Computed values

crystal  case  functional  remark  result
aqueous wet-etch step in which water, with help from H$_2$SO$_4$, breaks the Si-O bond of the low-k OSG model Si(CH$_3$)$_3$-OSiH$_3$  3 extra waters included explicitly, relative to the preassociated etchant at 1 M, direct path without adduct, other than the lowest found  ωB97M-V/C-PCM//B3LYP-D4  this method missed its lab check  Gibbs free energy barrier at 25 °C (largest rise from the reactants or any preceding minimum) 90.8 kJ/mol
AlEt3 adsorbed on α-quartz SiO2(0001) with 9.7 geminal silanols per nm²  0.70 intact molecules per nm²  ωB97M-V//r²SCAN+rVV10  the same calculation in r2SCAN+rVV10 missed its lab check; counts from the monomer, though the vapour can be largely dimers  E$_{ad}$ (negative values indicate attraction to the surface) -1.22 eV
lone copper adatom at a close-packed step on Cu(100) whose edge has tungsten in every second site  -  transition-state theory on r²SCAN+rVV10 with PBEsol's prefactor  this method missed its lab check on barriers; the added element's arrangement is assumed  hop frequency per pathway on the terrace at 25 °C 35 s⁻¹; hop frequency per pathway on the terrace at 100 °C 5700 s⁻¹; hop frequency per pathway on the terrace at 250 °C 1.9e+06 s⁻¹; hop frequency per pathway on the terrace at 400 °C 4.8e+07 s⁻¹
CH$_2$C(CH$_2$)NCCH$_2$* dissociation into CH$_2$C(CH$_2$)N* and CH$_2$C* on the Al-terminated θ-CuAl$_2$(001) surface  -  r²SCAN+rVV10//rev-vdW-DF2  not checked against measurements; the surface itself rearranges  reaction energy relative to isolated adsorbed species, without coadsorbate interactions -0.71 eV
amorphous InGaZnO4 (cooled at 3 K/ps)  O atom (bonded to 1 In and 2 Ga at 1.87 to 2.07 Å), defect-free, quenched sample 5  r²SCAN  such values missed their lab check; a learned potential made the glass  electric quadrupole coupling constant C_Q of the O-17 nucleus 5.24 MHz; asymmetry η$_Q$ of the quadrupole coupling tensor 0.52
gas-phase dissociative ionization e⁻ + Ti(NEtMe) → Ti⁺ + NEtMe + 2 e⁻  -  B2GP-PLYP-D3(BJ)//ωB97X-D3(BJ)  not checked against measurements; a ground state's spin is unsure  thermodynamic threshold energy at 0 K 9.54 eV
a free-standing (001) film of 6 cation layers cut from tetragonal (P42/nmc) HfO2  indexed on a 3.6 × 3.6 × 5.2 Å cell, 1×2 cell, bare  one-shot HSE06 on r²SCAN+rVV10 orbitals and geometries  this method missed its lab check; it may have no barrier to the lower form; only metastable; the k-mesh can miss a band edge  ionization energy (IE) from the bulk VBM to the mean vacuum level of the two faces 9.04 eV
gaseous AuCl2  name: gold dichloride  ωB97X-D3(BJ)  -  centre-to-ligand Au–Cl distance 2.197 Å; ∠Cl–Au–Cl 180 degrees
R-type H-MoTe$_2$ homobilayer with AbA BcB registry  biaxial strain ε = +2%, site order: bottom to top, uppercase = anion  rev-vdW-DF2 with spin-orbit coupling  not checked against measurements  VB1–VB2 splitting at K 82 meV; ⟨φ⟩_top − ⟨φ⟩_bottom (layer averages of the electrostatic potential at the atoms) -66.0 mV
hydroxylated (0001) surface of α-Al$_2$O$_3$ with a bridging OH density of 15.3 nm⁻²  C atom (in C3H8HfN; bonded to 2 H, N and C) of the adsorbed product of the step O-H* + (O)2Hf(NEtMe)2* → (O)3Hf(NEtMe)* + HNEtMe (earlier: Hf(NEtMe)4 binds at O-H and loses NEtMe as HNEtMe, then the grafted group loses NEtMe as HNEtMe to another O-H), adsorbed at a surface density of 0.73 × 10¹⁴ per cm²  r²SCAN on r²SCAN+rVV10 geometries  the product may have lower forms  ground-state q$_{Bader}$(C) 0.45 e; Q$_{Bader}$ of C (final state, incl. core-hole charge) -0.71 e; number of electrons gained by the adsorbate on core-hole formation from Bader analysis, which overestimates the charge transfer 0.15
CH$_2$C(CH$_2$)CH$_2$O* + O* -> CH$_2$C(CH)CH$_2$O* + OH* on Ru (10-15)  -  rev-vdW-DF2  this method missed its lab check  E$_a$ relative to separately adsorbed reactants 1.63 eV
N_O in amorphous In-Ga-Zn-O (In:Ga:Zn = 3:1:1)  O site, original bond lengths 1.92 Å (Zn), 2.06 Å (In), 2.08 Å (In), Fermi energy at the CBM, relative to ½N$_2$ and ½O$_2$  r²SCAN  a learned potential made the glass; not checked against measurements, and a related check on crystals missed; a single hole may be bound too weakly; one site in one model  defect formation energy E^f[X^q] for q = 0 4.49 eV
polar orthorhombic Hf$_{0.5}$Zr$_{0.5}$O$_2$ (space group 29) with cation-site Sc at 6.25% and compensating O vacancies on 1.56% of the O sublattice  lattice-matched to the polar phase's (111) plane under +3% biaxial strain, own minimum-energy orientation, cation disorder from a single Hf$_{15}$Zr$_{15}$Sc$_2$O$_{63}$ SQS  r²SCAN+rVV10  -  average Bader charge of Sc 2.12 e; average Bader charge of Hf 2.73 e; average Bader charge of Zr 2.69 e; average Bader charge of O -1.36 e
2×2 adatom structure of clean Si(111)  reaction Ge2H6(g) → GeH3* + GeH3* (dissociative adsorption; GeH3 goes to the Si rest atom and GeH3 to the Si adatom) at an adatom and the nearest rest atom (bare Si and bare Si), 1.54 nm² surface cell  rev-vdW-DF2//r²SCAN+rVV10  not checked against measurements  binding energy before reaction (negative if bound) -0.40 eV; reaction energy with the separated reactants as the zero of energy, to the product -1.98 eV
gas-phase dissociative electron attachment e⁻ + P(tBu) → P⁻ + tBu  -  r²SCAN-D4//ωB97X-D3(BJ)  not checked against measurements  thermodynamic threshold energy at 0 K 1.49 eV
one Co atom on free-standing monolayer 1H-MoTe2 with O in place of one Te of the upper face  where it lands from above  r²SCAN+rVV10  -  Co Bader charge 0.16 e; μ_Co (Hirshfeld) 1.06 Bohr magnetons; total magnetic moment 1 Bohr magnetons; shortest Co-O distance 1.98 Å; shortest Co-Mo distance 2.30 Å; shortest Co-Te distance 2.50 Å
amorphous phase of In-Ga-Zn-O with 1:3:6 cation stoichiometry  21 Ga atoms, quenched sample no. 3, free of defects  r²SCAN  not checked against measurements; a learned potential made the glass  initial-state ΔBE(Ga 1s), avg. of the 19 atoms bonded to 4 O vs. avg. of all Ga 0.00 eV
CH3F adsorbed on bare cubic TaN(100), distorted  coverage 0.65 per nm², intact  RPBE  the same calculation in r2SCAN+rVV10 missed its lab check; the thin slab distorts; the surface is metastable, as it has a lower form; at best metastable, as a reacted form is lower in r2SCAN+rVV10  E$_{ad}$ (negative values indicate attraction to the surface) -0.08 eV
anatase cell of 8 TiO$_2$ units in which aluminum replaces 2 of the titanium atoms and 1 oxygen atom is missing  lowest arrangement found, (101) film at -2% biaxial strain, space group P1, the ideal anatase cell's axes  LDA  not checked against measurements; the anatase cell is partly reconstructed; an anion lies between two sites, so this means little; functionals give different space groups; for one orientation of the dopants; includes local shifts around the defects  average polar displacement of Ti along a 0.011 Å; mean polar displacement Δ_Ti along b 0.072 Å; c component of the average Ti polar displacement 0.062 Å; ionic polarisation using formal charges 18.6 μC/cm2
B3 AlP  substitutional beryllium on the aluminum site, -1 charge state, 1 × 10²⁰ defects per cm³, at 300 K within the relaxation time approximation, excluding scattering by free carriers  HSE06 (partly with r²SCAN force constants) + T-matrix and Boltzmann transport  the same calculation in r2SCAN missed its lab check on dopants that give free carriers; the defect's scattering is probably a little low  upper cutoff frequency for 50% of the cumulative phonon thermal conductivity 2.7 THz; phonon MFP at 50% thermal conductivity accumulation 300 nm
wurtzite ZnO with Hf on 4.17% of the cation sites and compensating vacancies on 4.17% of the cation sites  stress-free, one quasi-random Zn44Hf2O48 cell, single domain  r²SCAN  the same calculation in r2SCAN+rVV10 missed its lab check  d33 14.5 pm/V; d31 -6.8 pm/V; d15 -13.1 pm/V; d$_{33,f}$ with in-plane substrate clamping, along c 6.17 pm/V
chlorine interstitial (Cl_i) in amorphous Ga$_2$O$_3$  mean across sites, E$_F$ at CBM, reservoir ½Cl$_2$  DD-PBE0  a learned potential made the glass; not checked against measurements  defect formation energy E^f[X^q] for q = -1 -1.78 eV
bond scission in adsorbed C$_2$H$_2$ to give 2 CH* on Ir(111)  -  harmonic transition-state theory on r²SCAN+rVV10//rev-vdW-DF2  the same calculation in rev-vdW-DF2 missed its lab check on barriers  log10 of the rate constant of the forward reaction in s⁻¹ at 200 °C 6.9; log10 of the rate constant of the forward reaction in s⁻¹ at 300 °C 7.9; log10 of the rate constant of the forward reaction in s⁻¹ at 400 °C 8.7; log10(k$_{rev}$/s⁻¹) at 300 °C, per site at unit coverages 1.3; log10 of the probability of reaction per surface impingement from the gas at 300 °C 0.0
wurtzite-type AlN with beryllium substituted on 12.5% and silicon on 12.5% of the cation sites  zero stress, one Al$_{36}$Be$_6$Si$_6$N$_{48}$ special quasirandom structure (SQS)  r²SCAN+rVV10  -  average Born dynamical charge of N transverse to the c axis -2.52 e; mean BEC of N along c -2.67 e